Calculated properties

At the r2SCAN+rVV10 level, ordered Mg0.4Cd0.6S (Cmc21, No. 36) shows a magnetic moment of 0.0 μB per atom. At the r2SCAN+rVV10 level, NiP (Pbca) shows a magnetic moment of 0.0 μB per atom. At the DFT (r2SCAN) level, GaTiN2 (P2/m, No. 10) shows a magnetic moment of 0.0 μB per atom. At the DFT (r2SCAN) level, Hf3ReOs3Ir9 (Fm-3m, No. 225) shows a magnetic moment of 0.0 μB per atom. At the DFT (r2SCAN) level, CuHfF2 (I4/mmm, No. 139) (remark: the magnetic order is undecided) shows a magnetic moment of 0.0 μB per atom. According to r2SCAN+rVV10, Cd3SeS2 (Cc, No. 9) has a magnetic moment of 0.0 μB per atom. At the DFT (r2SCAN) level, CuBS2 (C222, No. 21) shows a magnetic moment of 0.0 μB per atom. According to DFT (r2SCAN), PbSi6 (Cmcm) has a magnetic moment of 0.0 μB per atom. According to DFT (r2SCAN), CoAlB (I4/mmm) (remark: the magnetic order is undecided) has a magnetic moment of 0.0 μB per atom. At the DFT (r2SCAN) level, Rh2FeGa (Cmcm, No. 63) (remark: the magnetic order is undecided) shows a magnetic moment of 1.1 μB per atom. According to DFT (r2SCAN), Mo3BN5 (Pbam) (remark: the magnetic order is undecided) has a magnetic moment of 0.0 μB per atom. According to r2SCAN+rVV10, Bi2Sb2TeSe5 (Pm, No. 6) has a magnetic moment of 0.0 μB per atom. At the r2SCAN+rVV10 level, Mg2VSe4F (Pm, No. 6) (remark: the magnetic order is undecided) shows a magnetic moment of 0.2 μB per atom. According to r2SCAN+rVV10, Mg3Sb2As4 (Cm) has a magnetic moment of 0.0 μB per atom. According to r2SCAN+rVV10, NbCoAs2 (P63/mmc, No. 194) has a magnetic moment of 0.0 μB per atom. At the DFT (r2SCAN) level, Ir3MoO8 (Immm, No. 71) shows a magnetic moment of 0.0 μB per atom. At the DFT (PBEsol) level, MnCr5N3 (Cm) shows a magnetic moment of 0.1 μB per atom. According to DFT (r2SCAN), RuSi2O6 (C2, No. 5) has a magnetic moment of 0.0 μB per atom. At the DFT (r2SCAN) level, Ta4Nb2MnFe6H3 (R32, No. 155) (remark: the magnetic order is undecided) shows a magnetic moment of 0.1 μB per atom. At the r2SCAN+rVV10 level, MgAuSb (F-43m) shows a magnetic moment of 0.0 μB per atom. According to DFT (r2SCAN), La4Nb6O19 (I23, No. 197) (remark: the magnetic order is undecided) has a magnetic moment of 0.1 μB per atom. According to DFT (r2SCAN), LaPd6Si3 (P63/m, No. 176) has a magnetic moment of 0.0 μB per atom. At the DFT (r2SCAN) level, SrInAlO4 (Pna21) shows a magnetic moment of 0.0 μB per atom. According to DFT (r2SCAN), Sc4Si (P-1, No. 2) (remark: the magnetic order is undecided) has a magnetic moment of 0.3 μB per atom. According to r2SCAN+rVV10, Zr2Fe3Co (R-3m) has a magnetic moment of 1.2 μB per atom. At the DFT (r2SCAN) level, Sc2GaN3 (Imm2, No. 44) shows a magnetic moment of 0.0 μB per atom. At the DFT (r2SCAN) level, LuVRu4Sn2 (P4/mmm, No. 123) shows a magnetic moment of 0.0 μB per atom. At the r2SCAN+rVV10 level, Ga3SbAs2 (P42/mmc, No. 131) shows a magnetic moment of 0.0 μB per atom. According to r2SCAN+rVV10, TiPt5Te2 (I4/mmm, No. 139) has a magnetic moment of 0.0 μB per atom. According to r2SCAN+rVV10, Zn4HfN4 (C2/c, No. 15) has a magnetic moment of 0.0 μB per atom. At the DFT (r2SCAN) level, Fe5N (Pmma, No. 51) shows a magnetic moment of 2.2 μB per atom. At the DFT (r2SCAN) level, VNiB (P-62m) shows a magnetic moment of 0.0 μB per atom.